Simulation summary

Si13As9 (space group No. 10), (101) face / r2SCAN / vacuum work function 5.01 eV
Li4Ag3Se (space group Cmcm), (191) surface / r2SCAN / vacuum work function 3.55 eV
Li-Pd-Ag compound Li2PdAg (space group No. 225), (110) face / r2SCAN / vacuum work function 3.57 eV
Mg6GaSi2 (space group P-3m1), (01-11) surface / r2SCAN / vacuum work function 3.46 eV
cesium gold bromide Cs2Au3Br (space group No. 164), (10-12) face / r2SCAN+rVV10 / vacuum work function 2.79 eV
platinum telluride Pt8Te (space group No. 139), (310) face / r2SCAN+rVV10 / vacuum work function 4.99 eV
Ta2W3Si10 (space group C2/m), (11-1) surface / r2SCAN / vacuum work function 5.04 eV
ThTe2S (space group No. 63), (110) face / r2SCAN+rVV10 / vacuum work function 5.33 eV
B2 WMo, (211) face / r2SCAN / vacuum work function 4.19 eV
Ni6Si2B (space group P-62m), (20-21) surface, no spin / PBEsol / vacuum work function 4.99 eV
Ge2Te3 (space group R-3m), (0001) surface / r2SCAN+rVV10 / vacuum work function 4.99 eV
niobium phosphide NbP2 (space group No. 12), (20-1) face / PBEsol / vacuum work function 5.03 eV